Computed values

H/Ru(0001) (1 ML, fcc hollow), N atom (in C10H31N5Ta, which has no bond to the surface; bonded to 2 C and Ta; N-C 1.44 to 1.45 Å, N-Ta 2.02 Å) of reacted Ta(NMe2)5 (turned into C10H31N5Ta (with H from the slab, with no bond to the surface)), coverage 0.99 × 10¹⁴ cm⁻² by RPBE ΔSCF on r2SCAN+rVV10 geometries (remark: its lab check passed, but had no case like this; other products may be lower; the hole is probably overscreened in this small cell; a charge-transfer final state, so the main line may lie higher) => core-level N 1s binding energy (from the Fermi level, calibrated to one measured line) 399.36 eV
SiO2 (amorphous, Si-CH3 coverage 4.1 nm⁻²), etch step (*O)3Si(CH3) + H2O(g) → (*O)3Si(OH) + CH4(g) (H2O replacing CH3), scission of the 1.85 Å bond at the Si with starting bonds Si-O 1.62, 1.64, 1.67 Å and Si-C 1.85 Å, in-plane cell area 1.45 nm² by r2SCAN+rVV10 (remark: may include the release of crowding strain; one patch of a glass that a learned potential made; one site of one small amorphous model) => highest occupied level of the slab (after the step, with any gaseous product gone, relative to vacuum) -7.23 eV, lowest unoccupied level of the slab (after the step, with any gaseous product gone, relative to vacuum) -1.11 eV, change in the cell's outward dipole (after the step, with any gaseous product gone, from the surface before the step) 0.02 e Å
an adatom of Ni on free-standing monolayer 1T-ZrS2 by HSE06 (remark: such sites, shapes and spins missed their lab check) => net spin moment (charge +2) 2 μB, distance from the Ni atom to its nearest neighbour, S (charge +2) 2.24 Å, height of the Ni atom above the sheet's outer atomic plane (charge +2) 1.01 Å, Bader charge of the Ni atom (charge +2) 0.91 e, net spin moment (charge +1) 1 μB, distance from the Ni atom to its nearest neighbour, S (charge +1) 2.22 Å
pristine Ru(0001) against a methylated amorphous SiO2 model of SiOCH bearing 2.8 Si-CH3 and 1.4 OH groups per nm², initial uptake of bis(ethylcyclopentadienyl)ruthenium after the inhibitor iodoethane (100 Pa; a full layer wherever it stays), precursor pressure at the surface 10 Pa by transition-state theory on rev-vdW-DF2//r2SCAN+rVV10 (no better than guessing on published processes) (remark: this method missed its lab check on sticking probabilities; first steps on ideal surfaces, not a film's selectivity; one patch of a glass that a learned potential made; the limits are for a further step that takes 1 s or no time; the slab may have a lower form; this approach missed its lab check on selectivity; uptake on Ru(0001) is rough; uptake on SiOCH may be too high) => lower limit of log10 of the uptake rate on Ru(0001) over that on SiOCH (150 °C) 9.7, upper limit of log10 of the uptake rate on Ru(0001) over that on SiOCH (150 °C) 12.7
interstitial H near the interface of monoclinic ZrO2(001) on amorphous SiO2, 6.3 Å into the amorphous SiO2 from interface 1, bonded to 1 O at charge +1, bonded to 1 Si at charge -1, Fermi level at the VBM of monoclinic ZrO2, against H2 molecules by r2SCAN (remark: one site in one model; its depth differs with its charge; not checked against measurements) => formation energy (charge -1) 4.80 eV
dissociation of adsorbed Al(CH3)2BrCl into adsorbed Al(CH3)BrCl and CH3 on the Al-terminated Al3Ta(110) surface by r2SCAN+rVV10//rev-vdW-DF2 (remark: the same calculation in rev-vdW-DF2 missed its lab check; only an estimate, as no saddle converged) => activation barrier from the adsorbed reactant 0.98 eV
adsorbate-free Ge(100) with buckled Ge-Ge dimers in a p(2×2) arrangement, C atom (bonded to 3 H and C) of intact adsorbed EtSH, coverage 0.78 × 10¹⁴ cm⁻² by HSE06 ΔSCF on r2SCAN+rVV10 geometries (remark: not checked against measurements) => core-level C 1s binding-energy shift (relative to C bonded to 3 H and C in gaseous EtSH) -0.68 eV
2H-WSe2 in P63/mmc, N on Se's site next to Nb on W's site, 2H polytype, at the measured lattice, charge 0, Cs symmetry, local vibrational mode: the 3rd highest of 3 by PBEsol => harmonic wavenumber 565 cm-1